## SrTaNO$_2$ [I4cm], neutral vacancy on the N sublattice, pure-element reservoirs, 40-atom supercell
SevenNet-0+D3(BJ) (machine-learned potential) results
defect formation energy: 2.8 eV

## chromium disilicide [Fddd], neutral vacancy on the Cr sublattice, supercell size: 36 atoms, chemical potential limit: Si-rich
HSE06 hybrid DFT results
remark: doubtful: it includes the strain energy of another functional's geometry
defect formation energy: 2.4 eV

## Zr$_4$AlC$_2$Sb [P$\bar{6}$m2], neutral Al-on-Zr antisite (site 2 of 2), pure-element reservoirs, 32-atom supercell
r2SCAN+D3(BJ)-ATM+SOC results
remark: doubtful: it includes the strain energy of another functional's geometry
defect formation energy: 2.5 eV

## LaYBC$_2$ [I4mm], neutral La-on-Y antisite, pure-element reservoirs, 25-atom supercell
DFT (PBEsol) results
defect formation energy: 0.2 eV